DFT-PBEsol predicts that a Mn-for-Co substitution in intermetallic Ir2Co [C2/m, monoclinic] (Mn doping level: 25%) has a density of states within about 0.4 eV of the Fermi level of 1.210 states/eV per atom, a spin polarisation near the Fermi level of 6.46 %, a net spin moment of the cell of 5.828 μB and a largest spin moment on one atom of 2.041 μB.
r²SCAN+D3(BJ) gives Br1 Cl3 Sb1 [P1, triclinic] a lattice constant a of 6.809 Å, a lattice constant b of 6.867 Å and a lattice constant c of 7.634 Å.
DFT-r2SCAN gives a Bi-for-Ta substitution in intermetallic Hf3TaMn4 [P4/mmm, tetragonal] (1 out of 4) a lattice constant a of 3.143 Å, a lattice constant c of 12.60 Å, a mean distance from the doped site to its 8 nearest neighbours of 2.731 Å and a change in volume per atom of 1.013 %.
DFT (LDA) gives a (001) slab of MgCo4Ge6 (magnesium cobalt germanide) [I-42m, tetragonal] (film thickness 4.3 Å) a work function of 4.88 eV.
DFT-r2SCAN predicts that a (100) slab of BaRuP (barium ruthenium phosphide) [P4/nmm, tetragonal] (film thickness 4.0 Å) has a mean distance to the nearest neighbour of 2.553 Å, a distance between the film's outermost nuclei of 2.750 Å and a shortest distance between two atoms of 2.259 Å.
DFT (LDA) predicts that an Ag-for-K substitution (site 1 of 2) in K2PbZrSe4 (potassium lead zirconium selenide) [P2/m, monoclinic] (1 out of 8) (remark: doubtful: it includes the strain energy of another functional's geometry) has a substitution energy of 3.18 eV.
DFT-r2SCAN gives a Li-for-Cu substitution (site 5 of 5) in intermetallic PtCu5 [Cm, monoclinic] (1 out of 30) a lattice constant a of 9.431 Å, a lattice constant b of 2.695 Å, a lattice constant c of 6.030 Å, a mean distance from the doped site to its 12 nearest neighbours of 2.607 Å and a change in volume per atom of -0.009 %.
DFT-HSE06 predicts that a (110) slab of intermetallic CrMnAl2 [P4mm, tetragonal] (film thickness 4.1 Å) has a density of states within about 0.2 eV of the Fermi level of 0.378 states/eV per atom, a spin polarisation near the Fermi level of -0.33 % and a largest spin moment on one atom of 3.970 μB.
optPBE-vdW gives a (100) slab of Ta3Ge2 (tantalum germanide) [P4/mbm, tetragonal] (film thickness 6.8 Å) a calculated band gap of 0.00 eV.
optPBE-vdW gives a (001) slab of intermetallic SrZn (about 12 Å thick, with cadmium in place of the outermost zinc) a density of states within about 0.2 eV of the Fermi level of 0.963 states/eV per atom.
PBE0@PBE gives a two-dimensional (2D) nanosheet of 2H-WTe2 [P63/mmc, hexagonal] (4 layers thick) a calculated smallest direct gap of 2.114 eV.
DFT-HSE06 predicts that Be1 Cd2 Se1 Te2 [I-4m2, tetragonal] has a calculated smallest direct gap of 1.791 eV and a hole mass (harmonic mean over directions) of 0.281 m_e.
DFT-PBEsol predicts that a B-for-C substitution (site 2 of 2) in C3 Hf8 N2 [C2/m, monoclinic] (1 out of 6) has a density of states within about 0.4 eV of the Fermi level of 0.379 states/eV per atom.
HISS gives a (001) slab of C1 O2 Ti6 [Pnnm, orthorhombic] (film thickness 17.8 Å) (remark: doubtful: it includes the strain energy of another functional's geometry) a surface energy of 2.06 J/m².
r²SCAN+D3(BJ)+SOC predicts that a neutral Se vacancy defect in Ag1 Bi1 O1 Se1 [P4/nmm, tetragonal] (pure-element reservoirs, 32-atom supercell) has a formation energy of 1.98 eV.
DFT-r2SCAN gives the (100) surface of TiV6Mn2 [C2/m] (17.6 Å film) a mean distance to the nearest neighbour of 2.438 Å, a distance between the film's outermost nuclei of 16.31 Å and a shortest distance between two atoms of 2.224 Å.